{"formula": "ZrHfSnS6", "sg": "P3m1", "xc": "PBEsol0", "calculated electronic band gap [eV]": 2.37}
{"formula": "CaLaAuSSe2", "sg": "Cmcm", "case": "at 2 GPa", "xc": "M08-SO", "calculated electronic band gap [eV]": 4.01}